rhombohedral HfZr₂NbN₄ [R3m, rhombohedral], (11-20) facet, 6.4 Å film by r2SCAN+SOC (remark: doubtful: it includes the strain energy of another functional's geometry) => surface energy σ 2.69 J/m^2
triclinic CuSeO₄ [P-1, triclinic] by PBE0 => theoretical max. energy gap near EF 4.538 eV, theoretical energy gap between occupied and unoccupied states 4.538 eV, largest single-site spin moment (m_max) 0.784 μ_B [observed: CuSeO4 (Pnma): ordered moment = 0.9 μB (for Cu, 7.2 K)]
monoclinic LiSbS [P2₁/m, monoclinic], (010) facet, 15.2 Å film by N12 (remark: doubtful: the cells may differ in a second way, such as a distortion that only some of them made, so their differences needn't come from the stated change) => surface energy σ 0.39 J/m^2
face-centered cubic Ir by DFT-r2SCAN => DOS within ~0.4 eV of EF 0.882 states/eV per atom
orthorhombic Nb₃As₂P [Imm2, orthorhombic], (010) facet, 10.2 Å film by DFT-r2SCAN => surface energy σ 2.62 J/m^2
L10 CoNi, (110) facet, 5.1 Å film by rMGGAC (remark: doubtful: the run may have ended in a false, metastable or unconverged electronic or spin state) => magnetic moment 1.36 Bohr magnetons per atom
trigonal Ta₂Ru [P-3m1, trigonal], niobium incorporated on the tantalum sublattice (NbTa) (next to 5 Ru and 3 Ta), 1 in 24 by DFT-HSE06 => DOS within ~0.4 eV of EF 0.283 states/eV per atom
rhombohedral B₄PAsSb₂ [R3m, rhombohedral], germanium incorporated on the arsenic sublattice (GeAs), 1 in 4 by r2SCAN+D3(BJ)-ATM => theoretical max. energy gap near EF 0.542 eV, theoretical energy gap between occupied and unoccupied states 0.000 eV
hexagonal SrCa₅Se₆ [P-62m, hexagonal] by MACE-MPA-0 (machine-learned potential) => polycrystalline shear wave velocity 2.739 km/s, Debye temperature ΘD from the average sound velocity 299.1 K
PtTa₂Se₆, neutral antisite platinum on the selenium sublattice (PtSe) (site 2 of 3) in a sheet, 27-atom cell, from the pure elements by DFT-PBEsol => E_form 1.96 eV
α-Zn₃P₂ [P4₂/nmc, tetragonal], bismuth incorporated on the zinc sublattice (BiZn) (site 3 of 3), 1 in 24 by r2SCAN+SOC => ΔE_sub 2.41 eV
hexagonal SrHf₃As₄ [P6₃/mmc, hexagonal], neutral vacancy on the arsenic sublattice (VAs) (next to 6 Hf), 48-atom cell by BEEF-vdW => DOS within ~0.4 eV of EF 0.343 states/eV per atom
tetragonal BaAlSiF [P4/nmm, tetragonal] by vdW-DF2 => theoretical energy gap between occupied and unoccupied states 0.000 eV
Zr2NiAl8 [P4/mmm], neutral Al-on-Zr antisite, 33-atom cell by HSE12s => DOS within ~0.4 eV of EF 0.294 states/eV per atom
rhombohedral Ti₂Nb₂C₃N [R-3m, rhombohedral], manganese incorporated on the titanium sublattice (MnTi), 1 in 8 by DFT-r2SCAN => DOS within ~0.4 eV of EF 0.325 states/eV per atom
monoclinic Li₂IrI₅Br [Cm, monoclinic] by MACE-MPA-0 (machine-learned potential) (remark: doubtful: it includes the strain energy of another functional's geometry) => E_form -0.75 eV per atom